Simulation summary

r2SCAN on HSE06 geometries run on α-Al2O3 (R-3c), Ga on Al's site next to Ga on Al's site, charge +1, spin 1/2, about C1 symmetry, nucleus: Al with 6 O at 1.82 to 1.99 Å, 1.86 Å from the atom with the most spin (remark: the isotropic part lacks core polarization) finished: ²⁷Al isotropic hyperfine coupling constant = -21.3 MHz, ²⁷Al anisotropic hyperfine constant b (A∥ = a + 2b) = 0.58 MHz
CCSD(T) with a fixed core hole on r2SCAN+rVV10 geometries run on gaseous aluminium monochloride (AlCl), Cl atom (bonded to Al), free gas-phase molecule (remark: its lab check passed, but lacked some of these elements) finished: Cl 2p3/2 core-level shift (CLS) from the line of Cl bound to H in gas-phase HCl = -1.95 eV